Computed values

Formula & Symmetry & Theory & Remark & Result & observed \\
\hline
lanthanum aluminium oxide & Cmcm, orthorhombic & hybrid DFT (HSE06) & - & electronic permittivity 3.19; refractive index 1.79; birefringence 0.007; reflectance below the gap 0.080; electronic polarisability 7.47 Å³ per formula unit & LaAlO3 (R-3c): refractive index = 2 (single crystal, at 611 nm); LaAlO3 (phase not stated): electronic permittivity = 4 \\
colquiriite-type LiCaCrF6 & - & hybrid DFT (HSE06) & - & electronic permittivity 2.16; refractive index 1.47; birefringence 0.010; reflectance below the gap 0.036; electronic polarisability 7.29 Å³ per formula unit & - \\
Ba2CaCuGa2F14 & C2/c, monoclinic & r²SCAN and HSE06 & - & electronic permittivity 2.27; ionic permittivity 6.78; refractive index 1.51; birefringence 0.009; reflectance below the gap 0.041; electronic polarisability 19.1 Å³ per formula unit & - \\
titanium(IV) sulphate & R3, rhombohedral & DFT (r2SCAN) & - & electronic permittivity 3.47; ionic permittivity 11.8; refractive index 1.86; birefringence 0.019; reflectance below the gap 0.091; electronic polarisability 15.9 Å³ per formula unit & - \\
Sc3MoO7 & C2221, orthorhombic & hybrid DFT (HSE06) & - & electronic permittivity 4.86; refractive index 2.20; birefringence 0.091; reflectance below the gap 0.141; electronic polarisability 16.9 Å³ per formula unit & - \\
C12H8CoN10 & C2/m, monoclinic & r²SCAN+rVV10 and HSE06 & has imaginary modes & electronic permittivity 2.83; refractive index 1.68; birefringence 0.095; reflectance below the gap 0.065; electronic polarisability 31.9 Å³ per formula unit; highest polar longitudinal frequency 3244 cm-1 & - \\
Sr2PtN2 & I4/mmm, tetragonal & r²SCAN and HSE06 & - & electronic permittivity 7.20; ionic permittivity 9.79; refractive index 2.68; birefringence 0.798; reflectance below the gap 0.209; electronic polarisability 15.3 Å³ per formula unit & - \\
γ-Si3N4 & Fd-3m & hybrid DFT (HSE06) & - & electronic permittivity 4.85; refractive index 2.20; birefringence 0.000; reflectance below the gap 0.141; electronic polarisability 7.75 Å³ per formula unit & Si3N4 (amorphous): electronic permittivity = 3.8; Si3N4 (phase not stated): refractive index = 2.1 (single crystal, 298 K, bulk crystalline) \\
spinel MnCr2S4 & Fd-3m & hybrid DFT (HSE06) & - & electronic permittivity 7.38; refractive index 2.72; birefringence 0.000; reflectance below the gap 0.213; electronic polarisability 20.9 Å³ per formula unit & - \\
Y2AgBiO6 & R3, rhombohedral & hybrid DFT (HSE06) & - & electronic permittivity 4.24; refractive index 2.06; birefringence 0.058; reflectance below the gap 0.120; electronic polarisability 18.3 Å³ per formula unit & - \\
Sr6ZnNb2O12 & C2/m, monoclinic & hybrid DFT (HSE06) & - & electronic permittivity 3.88; refractive index 1.97; birefringence 0.012; reflectance below the gap 0.107; electronic polarisability 35.4 Å³ per formula unit & - \\
Cs3Mo2O6F3 & P63/mmc, hexagonal & hybrid DFT (HSE06) & - & electronic permittivity 2.63; refractive index 1.62; birefringence 0.080; reflectance below the gap 0.056; electronic polarisability 22.9 Å³ per formula unit & - \\